Computed values

According to mBEEF, neutral Moᵢ in ordered W₀.₂₅Mo₀.₇₅S₁.₅Te₀.₅ in P6̄m2 (supercell of 36 atoms) (remark: doubtful: the cells may differ in a second way, such as a distortion that only some of them made, so their differences needn't come from the stated change) has a net spin magnetic moment per cell of 0.291 Bohr magnetons and a largest local magnetic moment (spin contribution) of 0.111 Bohr magnetons.
At the HSE06 hybrid DFT level, BaMg₂AgIn in I4mm shows a C33 of 48.22 GPa, a C44 of 20.13 GPa and a νH of 0.341.
According to PET-OMAD-S (machine-learned potential), the (101) face of Ca₃Ga₂O₆ in I4/mmm (11.1 Å thick layer) has a surface formation energy of 0.77 J/m2.
According to DFT (PBEsol), Ca_Ba in BaSn₂Ge₂ in I4/mmm (1 in every 5 substituted) has a DOS within ~0.4 eV of EF of 0.398 states/eV per atom.
At the HSE06 hybrid DFT level, a (100)-cut slab of Mn₂AlSi (slab thickness of about 8 Å, indexed in the ordered cell, Al atoms nearest the surface replaced with Ga) shows a magnetic moment of 1.56 μ_B/atom.
At the optB88-vdW level, neutral Bᵢ in SrMg₄Ga₂ in Cmmm (supercell of 42 atoms) shows a DOS within ~0.4 eV of EF of 0.396 states/eV per atom.
At the HSE06 hybrid DFT level, NaAcPb2S4 in I-4m2 shows a heat of formation of -1.27 eV per atom.
According to rSCAN, C substituting for O (4-fold site) in post-perovskite MgGeO3 in Cmcm (1 in 30) has a net spin magnetic moment per cell of 2 Bohr magnetons and a largest local magnetic moment (spin contribution) of 0.838 Bohr magnetons.